First-principles data

Compound & System & Functional & Spin multiplicity of the lowest electronic state \\
\hline
gaseous Sn(vinyl)3⁺ & cation of: trivinyltin & ωB97M-V//ωB97X-D3(BJ) & 1 \\
gaseous Ru(CO) & name: carbonylruthenium & ωB97M-V//ωB97X-D3(BJ) & 3 \\